First-principles data

compound & symmetry & case & functional & remark & result \\
\hline
LiAs$_{3}$O$_{8}$ & C2/m & biaxially strained by +3% in the (001) plane, cell otherwise fixed & GW (G₀W₀@HSE06) & - & calculated direct gap E$_{g}$,dir 4.119 eV \\
Ag15P4S16Cl3 & I-43d & +1.5% biaxial strain in the (110) plane & r2SCAN & doubtful: the cells may differ in a second way, such as a distortion that only some of them made, so their differences needn't come from the stated change & strain energy E$_{s}$ 0.513 meV per atom; mean in-plane stress σ$_{∥}$ (positive = tensile) 0.527 GPa \\